DFT results

## gas-phase reaction GaCl2(OH) → GaCl(OH) + Cl
PBE0-D3(BJ) results
remark: not checked against measurements
bond dissociation enthalpy at 298 K: 402.6 kJ/mol
reaction entropy at 298 K and 1 bar: 134 J/(mol K)

## the gas-phase dissociative ionization e⁻ + ZrCl2(NH2) → ZrCl(NH2)⁺ + Cl + 2 e⁻
CCSD(T)//ωB97X-D3(BJ) results
remark: not checked against measurements
thermochemical threshold energy at 0 K: 12.03 eV

## cyclo[CCCH$_2$CH$_2$CCHCH$_2$CH]* + O* → cyclo[CCCH$_2$CH$_2$CCCH$_2$CH]* + OH* on Ir(111)
r2SCAN+rVV10//rev-vdW-DF2 results
remark: the same calculation in rev-vdW-DF2 missed its lab check
activation barrier from the separately adsorbed reactants: 1.53 eV

## a-Al$_2$O$_3$ with F coverage of 7.2 nm⁻², O atom (bonded to H and C, and to Al of the surface) of intact adsorbed MeOH, adsorption density 0.90 nm⁻²
r2SCAN ΔSCF on r2SCAN+rVV10 geometries results
remark: its lab check passed, but had no case like this; one small patch, and a learned potential made the glass; the surface is metastable, as it has a lower form
core-level O 1s binding energy (from the vacuum level of the adsorbate-free surface, calibrated to one measured line): 541.44 eV
core-level O 1s binding-energy shift (relative to the substrate's own line): 3.72 eV
initial-state part of the O 1s shift (relative to the substrate's own line): 2.42 eV
final-state (screening) part of the O 1s shift (relative to the substrate's own line): 1.30 eV

## elementary step CH$_3$NHC* → CH$_2$NHC* + H* on the Ni-terminated (100) surface of δ-Ni$_2$Si (axes b < a < c)
rev-vdW-DF2 results
C-H distance in the transition state (breaking bond): 1.63 Å
magnitude of the transition state's imaginary frequency (rigid slab): 840 cm-1
net Bader charge on the adsorbate in the transition state: -0.43 e
zero-point correction to the forward barrier: -0.18 eV

## amorphous In-Ga-Zn oxide (In:Ga:Zn = 1:3:6), O atom (bonded to 3 Ga; 2.90 Å from the defect) at an O vacancy holding two H (charge +2; as one H on metal and a hydroxyl; the missing O was bonded to 1 Ga and 3 Zn; nearest metals Ga at 1.8 Å, Zn at 2.1 Å, Zn at 2.3 Å, Zn at 2.8 Å and Zn at 3.3 Å)
DFT-r2SCAN results
remark: such values missed their lab check; a learned potential made the glass; the structure isn't a minimum in HSE06
quadrupole coupling C_Q of ¹⁷O: 5.45 MHz
field-gradient asymmetry η: 0.84

## amorphous InGaZnO$_4$ cooled from the melt at 3 K/ps, O atom (bonded to 1 In, 1 Ga and 1 Zn; 3.29 Å from the defect) at an O vacancy holding two H (charge +2; as one H on metal and a hydroxyl; the missing O was bonded to 1 In, 1 Ga and 1 Zn; nearest metals In at 2.0 Å, Ga at 2.0 Å, Zn at 2.5 Å, Zn at 2.9 Å and Ga at 2.9 Å)
HSE06 on r2SCAN geometries results
remark: such values missed their lab check; a learned potential made the glass; the sign means little, as η is near 1
quadrupole coupling C_Q of ¹⁷O: -3.59 MHz

## YF3(010), reaction YCl* + F* + SiCl4(g) → YCl2* + SiFCl3(g) at a top Y atom (originally bonded to 8 F), 1.66 nm² cell
r2SCAN+rVV10 results
remark: not checked against measurements
reaction energy of the ligand's uptake: -0.43 eV

## gas-phase reaction SiH3I → SiH2 + HI
optB88-vdW//PBE0-D3(BJ) results
remark: not checked against measurements
reaction enthalpy at 298 K: 294.1 kJ/mol

## the gas-phase oxidative addition Co(CO)2(NO) + CH3CH2I → Co(C2H5)I(CO)2(NO)
ωB97M-V//ωB97X-D3(BJ) results
remark: this method missed its lab check on activation energies; spin-contaminated; backside and radical paths weren't searched
activation enthalpy at 298 K (from separated reactants, singlet path): 72.1 kJ/mol

## gas-phase reaction Bi(OiPr)3 → Bi(OiPr)2 + OiPr
PBE0-D3(BJ) results
Bi-O distance to the leaving ligand in the reactant: 2.053 Å
total Wiberg-Mayer bond order to the leaving ligand: 0.74
relaxed force constant of the bond that breaks: 265 N/m
Bader charge on the leaving ligand in the reactant: -0.60 e
electronic dissociation energy to unrelaxed fragments: 301 kJ/mol

## the gas-phase oxidative addition RhH(CO)3 + HI → RhH2I(CO)3
r2SCAN-D4//ωB97X-D3(BJ) results
remark: the same calculation in ωB97M-V missed its lab check on activation energies; part of the path wasn't followed, so the barrier may be higher
transition-state enthalpy at 298 K (relative to the separated reactants, singlet path): -30.6 kJ/mol

## cadmoselite (CdSe), S$_{Se}$
DD-RSH-CAM results
only stable charge: 0.00 e

## AlH(CH$_3$) adsorbed on the (100) facet of RuAl with Al as the terminating layer
r2SCAN+rVV10//rev-vdW-DF2 results
remark: the same calculation in rev-vdW-DF2 missed its lab check
formation energy (against Al(s) and CH4(g)): 0.22 eV

## Pca2₁ ZrO$_2$ with 6.25% Dy on cation sites, compensated by vacancies on 1.56% of O sites, at zero stress, one Zr$_{30}$Dy$_2$O$_{63}$ SQS realization, spatially uniform switching, roles of polar and spacer layers exchanged
r2SCAN+rVV10 results
remark: not checked against measurements
switching barrier: 32.9 meV per formula unit
energy of the reversed state relative to the start, with the dopants left in place: 16.4 meV per formula unit
spontaneous polarization (half the charge switched along c): 47.4 μC/cm²

## Si$_4$O$_5$N$_2$ in the amorphous state, one HCl molecule, at one cell's limiting aperture, a ring window of 7 Si, 3 N and 4 O atoms, centered 2.14 Å from the closest atom of the undeformed glass, nearest contact H–O 1.55 Å
r2SCAN+rVV10 results
remark: a learned potential made the glass; for the intact gas, which may also react with the glass; a lower path may be missing; the top is approximate, as no saddle converged
length of the hop over the barrier: 4.1 Å
largest net move of an atom of the glass in the hop over the barrier: 0.7 Å
barrier of that single hop from its shallower side (at coarser settings): 0.66 eV
barrier of that single hop from its deeper side (at coarser settings): 2.25 eV